Calculated properties

1. ZrNbCN in Pmma, +1% biaxial strain in the (001) plane: r2SCAN meta-GGA power reflection coefficient at 589 nm 39.93 %, n at 589 nm 2.382, optical constant k at λ = 589 nm 2.103, n at 193 nm 2.265, optical constant k at λ = 193 nm 2.332
2. HfTiV2Pd12 in I4/mmm: MACE-MPA-0 (machine-learned potential) volume 15 Å³/atom